DFT results

compound & case & theory & remark & result \\
\hline
a-InGaZnO (In:Ga:Zn = 4:1:1) & O atom (bonded to 3 In and 1 Zn; 2.86 Å from the defect) at an O vacancy (charge +2; the missing O was bonded to 2 In and 1 Zn; nearest metals In at 2.3 Å, Zn at 2.4 Å, In at 2.6 Å, Zn at 2.9 Å and In at 3.1 Å) & DFT-r2SCAN & such values missed their lab check; a learned potential made the glass & quadrupole coupling C_Q of ¹⁷O -1.72 MHz; field-gradient asymmetry η 0.62 \\
amorphous In-Zn oxide (In:Zn = 1:5) & O atom (bonded to 4 Zn; 2.07 Å from the defect) at interstitial H (charge +1; as a hydroxyl; nearest metals Zn at 2.4 Å, Zn at 2.5 Å, Zn at 2.5 Å, Zn at 2.6 Å and Zn at 2.6 Å) & DFT-r2SCAN & such values missed their lab check; a learned potential made the glass; includes a lasting rearrangement of the glass & quadrupole coupling C_Q of ¹⁷O 2.72 MHz; field-gradient asymmetry η 0.20 \\
amorphous indium zinc oxide with an atomic In:Zn ratio of 1:2 & O atom (bonded to 2 In and 1 Zn; to 2 In and 2 Zn without the defect; 3.86 Å from the defect) at an O vacancy (charge +2; the missing O was bonded to 2 In and 1 Zn; nearest metals In at 2.1 Å, Zn at 2.2 Å, In at 2.3 Å, Zn at 2.6 Å and Zn at 3.2 Å) & LAK on r2SCAN geometries & such values missed their lab check; a learned potential made the glass & quadrupole coupling C_Q of ¹⁷O 3.88 MHz \\
amorphous In-Zn oxide (In:Zn = 1:3) & O atom (bonded to 4 Zn; 3.95 Å from the defect) at an O vacancy (charge +2; the missing O was bonded to 3 In and 1 Zn; nearest metals In at 2.0 Å, Zn at 2.3 Å, In at 2.4 Å, In at 2.7 Å and In at 3.5 Å) & DFT-r2SCAN & such values missed their lab check; a learned potential made the glass; includes a lasting rearrangement of the glass & quadrupole coupling C_Q of ¹⁷O 2.50 MHz; field-gradient asymmetry η 0.51 \\
amorphous indium gallium oxide with an atomic In:Ga ratio of 1:2 & O atom (bonded to 1 In and 2 Ga; 3.60 Å from the defect) at interstitial H (charge -1; as a hydroxyl; nearest metals Ga at 2.3 Å, Ga at 2.5 Å, In at 2.5 Å, Ga at 2.9 Å and In at 3.0 Å) & LAK on r2SCAN geometries & such values missed their lab check; a learned potential made the glass; metals trap two of the electrons, and in HSE06 such forms are almost never as stable as charge +1; includes a lasting rearrangement of the glass & quadrupole coupling C_Q of ¹⁷O 4.82 MHz \\
amorphous indium zinc oxide with an atomic In:Zn ratio of 2:1 & O atom (bonded to 4 In; 2.78 Å from the defect) at an O vacancy (charge +2; the missing O was bonded to 2 In and 2 Zn; nearest metals Zn at 2.1 Å, In at 2.4 Å, Zn at 2.5 Å, In at 2.7 Å and In at 3.2 Å) & DFT-r2SCAN & such values missed their lab check; a learned potential made the glass; the sign means little, as η is near 1 & quadrupole coupling C_Q of ¹⁷O 1.67 MHz; field-gradient asymmetry η 0.99 \\
amorphous gallium zinc oxide with an atomic Ga:Zn ratio of 1:1 & O atom (bonded to 1 Ga and 2 Zn at 1.80 to 1.94 Å) (the lower in coupling of 2 such), quenched, defect-free, sample ID 7 & DFT-r2SCAN & such values missed their lab check; a learned potential made the glass & quadrupole coupling C_Q of ¹⁷O 3.76 MHz; field-gradient asymmetry η 0.64 \\
amorphous In-Ga oxide (In:Ga = 1:5) & O atom (bonded to 1 In and 2 Ga; 2.65 Å from the defect) at interstitial H (charge +1; as a hydroxyl; nearest metals Ga at 2.3 Å, Ga at 2.5 Å, Ga at 2.6 Å, Ga at 3.0 Å and Ga at 3.2 Å) & DFT-r2SCAN & such values missed their lab check; a learned potential made the glass; the sign means little, as η is near 1 & quadrupole coupling C_Q of ¹⁷O -4.90 MHz; field-gradient asymmetry η 0.98 \\
amorphous In-Ga-Zn oxide (In:Ga:Zn = 1:1:4) & O atom (bonded to 1 In and 3 Zn; 2.94 Å from the defect) at an O vacancy (charge 0; the missing O was bonded to 1 Ga and 2 Zn; nearest metals Ga at 1.5 Å, Zn at 1.7 Å, Zn at 2.2 Å, Zn at 3.1 Å and Zn at 3.2 Å) & HSE06 on r2SCAN geometries & such values missed their lab check; a learned potential made the glass & quadrupole coupling C_Q of ¹⁷O -2.09 MHz \\
a-InGaZnO (In:Ga:Zn = 5:1:6) & O atom (bonded to 1 In, 1 Ga and 1 Zn; 3.16 Å from the defect) at interstitial H (charge +1; as a hydroxyl; nearest metals Zn at 2.4 Å, Ga at 2.6 Å, Zn at 2.6 Å, Zn at 2.7 Å and In at 2.8 Å) & HSE06 on r2SCAN geometries & such values missed their lab check; a learned potential made the glass & quadrupole coupling C_Q of ¹⁷O 3.55 MHz \\
amorphous gallium zinc oxide with an atomic Ga:Zn ratio of 5:1 & O atom (bonded to 3 Ga; 3.26 Å from the defect) at interstitial H (charge -1; as a hydroxyl; nearest metals Ga at 2.4 Å, Ga at 2.6 Å, Zn at 2.6 Å, Ga at 2.7 Å and Zn at 2.9 Å) & DFT-r2SCAN & such values missed their lab check; a learned potential made the glass; metals trap two of the electrons; includes a lasting rearrangement of the glass & quadrupole coupling C_Q of ¹⁷O 5.32 MHz; field-gradient asymmetry η 0.52 \\
amorphous phase of InGaZnO₄ (270 K/ps quench) & O atom (bonded to 2 Ga and 1 Zn; 2.33 Å from the defect) at an O vacancy (charge +2; the missing O was bonded to 1 In and 2 Ga; nearest metals Ga at 2.0 Å, In at 2.1 Å, In at 2.8 Å, Ga at 3.0 Å and Ga at 3.1 Å) & HSE06 on r2SCAN geometries & such values missed their lab check; a learned potential made the glass & quadrupole coupling C_Q of ¹⁷O 5.84 MHz \\
amorphous In-Ga-Zn oxide (In:Ga:Zn = 3:1:1) & O atom (bonded to 2 In and 1 Zn; 2.70 Å from the defect) at an O vacancy holding two H (charge 0; as two H on metals; the missing O was bonded to 3 In and 1 Zn; nearest metals In at 2.1 Å, In at 2.1 Å, Zn at 2.3 Å, In at 2.5 Å and Zn at 2.9 Å) & DFT-r2SCAN & such values missed their lab check; a learned potential made the glass & quadrupole coupling C_Q of ¹⁷O 5.62 MHz; field-gradient asymmetry η 0.14 \\
amorphous indium gallium oxide with an atomic In:Ga ratio of 3:1 & O atom (bonded to 4 In; to 3 In without the defect; 3.30 Å from the defect) at an O vacancy (charge +2; the missing O was bonded to 2 In and 1 Ga; nearest metals Ga at 2.0 Å, In at 2.5 Å, In at 3.0 Å, In at 3.2 Å and Ga at 3.4 Å) & HSE06 on r2SCAN geometries & such values missed their lab check; a learned potential made the glass; includes a lasting rearrangement of the glass & quadrupole coupling C_Q of ¹⁷O 3.16 MHz \\
amorphous gallium zinc oxide with an atomic Ga:Zn ratio of 2:1 & O atom (bonded to 2 Ga and 1 Zn; 2.81 Å from the defect) at interstitial H (charge -1; as H on metal; nearest metals Ga at 1.5 Å, Ga at 2.5 Å, Ga at 2.8 Å, Ga at 3.0 Å and Ga at 3.1 Å) & DFT-r2SCAN & such values missed their lab check; a learned potential made the glass; usually not the lowest form at this charge & quadrupole coupling C_Q of ¹⁷O 4.68 MHz; field-gradient asymmetry η 0.46 \\
a-InGaZnO (In:Ga:Zn = 1:3:6) & O atom (bonded to 2 Ga and 1 Zn; 3.84 Å from the defect) at interstitial H (charge +1; as a hydroxyl; nearest metals Zn at 2.3 Å, Zn at 2.4 Å, Zn at 2.8 Å, Zn at 2.9 Å and In at 2.9 Å) & DFT-r2SCAN & such values missed their lab check; a learned potential made the glass & quadrupole coupling C_Q of ¹⁷O 5.10 MHz; field-gradient asymmetry η 0.57 \\